SmAuS2 [R-3m, #166] / r²SCAN / volume per atom: 28.4 Å³/atom
Sn2SiS4 [C2/c, #15] / r²SCAN+rVV10 / volume per atom: 26.0 Å³/atom
BiSb2O4I [P4/mmm] / r²SCAN / volume per atom: 18.1 Å³/atom
LaIn2I5 [Imm2, #44] / r²SCAN+rVV10 / volume per atom: 39.5 Å³/atom